Calculated properties

compound	case	theory	remark	result
interstitial H in a stack of monoclinic HfO2(010) between TiN(001) electrodes with 3.7 more O per nm²	10.9 Å from the electrode's outer plane at interface 1, in the monoclinic HfO2, 9.4×10¹³ per cm²	LAK	one site in one model	charge state at the electrode's Fermi level 1 e; number of Bader electrons that the electrode gains from the defect 0.59; Bader charge of the H atom 0.59 e
V_O in a monoclinic-HfO$_{2}$(010) stack between Mo(110) electrodes	6.2 Å from the electrode's outer plane at interface 1, in the monoclinic HfO2, at a site bonded to 3 Hf, 9.4×10¹³ per cm²	DFT-HSE06	one site in one model; only metastable here; another charge is nearly as low	charge state at the electrode's Fermi level 1 e; number of Bader electrons that the electrode gains from the defect 0.24; shortest distance across the vacancy, Hf-Hf 3.51 Å
substitutional Cl at the O site in orthorhombic Hf$_{0.5}$Zr$_{0.5}$O$_{2}$ between TiN(111) electrodes with an excess of 5.6 O per nm²	7.3 Å from the electrode's outer plane at interface 1, in the orthorhombic Hf0.5Zr0.5O2, at a site bonded to 2 Hf + 1 Zr, 6.3×10¹³ per cm²	LAK	one site in one model; the oxide holds a little charge at the Fermi level	charge state at the electrode's Fermi level -1 e
Al replacing Hf in amorphous HfO$_{2}$ between ruthenium (0001) electrodes	8.5 Å from the electrode's outer plane at interface 1, in the amorphous HfO2, at a site bonded to 7 O, 10.5×10¹³ per cm²	DFT-r2SCAN	one site in one model; the defect moves or rebonds away from this site	charge state at the electrode's Fermi level -1 e; number of Bader electrons that the electrode gains from the defect -0.38; Bader charge of the Al atom 2.58 e; length of the Al atom's shortest bond, to O 1.84 Å
oxygen vacancy in TaN(001)/a-SiO$_{2}$/TaN(001) stack with oxygen content raised by 4.0 atoms per nm²	7.6 Å from the electrode's outer plane at interface 1, in the amorphous SiO2, at a site bonded to 2 Si, 8.0×10¹³ per cm²	LAK	one site in one model	charge state at the electrode's Fermi level 0.00 e; number of Bader electrons that the electrode gains from the defect 0.01
Al on Zr's site in a stack of amorphous ZrO$_{2}$ between TiN(001) electrodes with 5.2 more O per nm²	8.4 Å from the electrode's outer plane at interface 1, in the amorphous ZrO2, at a site bonded to 6 O, 8.6×10¹³ per cm²	DFT-HSE06	one site in one model	charge state at the electrode's Fermi level -1 e; number of Bader electrons that the electrode gains from the defect -0.36; length of the Al atom's shortest bond, to O 1.75 Å; Bader charge of the Al atom 2.57 e
La on Ta's site in a stack of amorphous Ta2O5 between TiN(001) electrodes with 5.2 more O per nm²	10.3 Å from the electrode's outer plane at interface 1, in the amorphous Ta2O5, at a site bonded to 7 O, 8.6×10¹³ per cm²	DFT-r2SCAN	one site in one model	charge state at the electrode's Fermi level -2 e; number of Bader electrons that the electrode gains from the defect -0.54; Bader charge of the La atom 2.22 e; length of the La atom's shortest bond, to O 2.26 Å
interstitial O in a stack of amorphous HfO2 between W(110) electrodes with 6.2 more O per nm²	8.5 Å from the electrode's outer plane at interface 1, in the amorphous HfO2, 8.8×10¹³ per cm²	LAK	one site in one model	charge state at the electrode's Fermi level -2 e; number of Bader electrons that the electrode gains from the defect -0.82; Bader charge of the O atom -1.37 e
substitutional Al at the Si site in an amorphous SiO$_{2}$ stack between Mo(110) electrodes with 1.8 extra O/nm²	6.6 Å from the electrode's outer plane at interface 1, in the amorphous SiO2, at a site bonded to 4 O, 8.9×10¹³ per cm²	DFT-r2SCAN	one site in one model	charge state at the electrode's Fermi level -1 e; number of Bader electrons that the electrode gains from the defect -0.40; Bader charge of the Al atom 2.61 e; length of the Al atom's shortest bond, to O 1.74 Å
interstitial H in a TiN(001)/a-SiO$_{2}$/TiN(001) stack with an excess of 1.7 O per nm²	8.0 Å from the electrode's outer plane at interface 1, in the amorphous SiO2, 8.6×10¹³ per cm²	DFT-r2SCAN	one site in one model	charge state at the electrode's Fermi level -1 e; number of Bader electrons that the electrode gains from the defect -0.48; Bader charge of the H atom -0.71 e; length of the H atom's shortest bond, to Si 1.47 Å
an O vacancy in a stack of orthorhombic Hf0.5Zr0.5O2 between W(001) electrodes with 6.0 more O per nm²	8.9 Å from the electrode's outer plane at interface 2, in the orthorhombic Hf0.5Zr0.5O2, at a site bonded to 2 Hf + 1 Zr, 7.5×10¹³ per cm²	LAK	one site in one model; the charge is unsure	charge state at the electrode's Fermi level 2 e
Al_Hf in the Ti$_{3}$AlC(001)–m-HfO$_{2}$(001)–Ti$_{3}$AlC(001) capacitor stack	8.5 Å from the electrode's outer plane at interface 2, in the monoclinic HfO2, at a site bonded to 7 O, 7.5×10¹³ per cm²	DFT-r2SCAN	one site in one model	charge state at the electrode's Fermi level -1 e; number of Bader electrons that the electrode gains from the defect -0.16; Bader charge of the Al atom 2.60 e; length of the Al atom's shortest bond, to O 1.86 Å
an O vacancy in a stack of amorphous Al2O3 between TiN(001) electrodes with 5.2 more O per nm²	7.7 Å from the electrode's outer plane at interface 2, in the amorphous Al2O3, at a site bonded to 4 Al, 8.6×10¹³ per cm²	DFT-r2SCAN	one site in one model; only metastable here	charge state at the electrode's Fermi level 2 e; number of Bader electrons that the electrode gains from the defect 0.72; shortest distance across the vacancy, Al-Al 2.92 Å
V_O in a TaN(001)/m-HfO$_{2}$(001)/TaN(001) stack	8.9 Å from the electrode's outer plane at interface 2, in the monoclinic HfO2, at a site bonded to 3 Hf, 7.5×10¹³ per cm²	DFT-HSE06	one site in one model	charge state at the electrode's Fermi level 0.00 e; shortest distance across the vacancy, Hf-Hf 3.30 Å
an O vacancy in a stack of amorphous SiO2 between Pt(111) electrodes	8.5 Å from the electrode's outer plane at interface 1, in the amorphous SiO2, at a site bonded to 2 Si, 9.9×10¹³ per cm²	LAK	one site in one model; run without spin	charge state at the electrode's Fermi level 0.00 e; number of Bader electrons that the electrode gains from the defect -0.05
F on O's site in a stack of amorphous SiO2 between Ru(0001) electrodes with 1.1 more O per nm²	10.4 Å from the electrode's outer plane at interface 1, in the amorphous SiO2, at a site bonded to 2 Si, 10.5×10¹³ per cm²	LAK	one site in one model; the defect moves or rebonds away from this site; another charge is nearly as low	charge state at the electrode's Fermi level 0.00 e; number of Bader electrons that the electrode gains from the defect -0.01; Bader charge of the F atom -0.89 e
O vacancy in amorphous HfO$_{2}$ stack with Pt(111) electrodes	9.4 Å from the electrode's outer plane at interface 1, in the amorphous HfO2, at a site bonded to 4 Hf, 9.9×10¹³ per cm²	DFT-HSE06	one site in one model; run without spin	charge state at the electrode's Fermi level 2 e; number of Bader electrons that the electrode gains from the defect 0.93; shortest distance across the vacancy, Hf-Hf 3.69 Å
F_O in the TaC(001)–m-HfO$_{2}$(001)–TaC(001) capacitor stack	8.9 Å from the electrode's outer plane at interface 1, in the monoclinic HfO2, at a site bonded to 3 Hf, 7.5×10¹³ per cm²	DFT-HSE06	one site in one model	charge state at the electrode's Fermi level 1 e; number of Bader electrons that the electrode gains from the defect 0.36; length of the F atom's shortest bond, to Hf 2.16 Å; Bader charge of the F atom -0.82 e
O vacancy in amorphous Al$_{2}$O$_{3}$ stack with Mo(110) electrodes	7.4 Å from the electrode's outer plane at interface 1, in the amorphous Al2O3, at a site bonded to 3 Al, 8.9×10¹³ per cm²	LAK	one site in one model; another charge is nearly as low	charge state at the electrode's Fermi level 0.00 e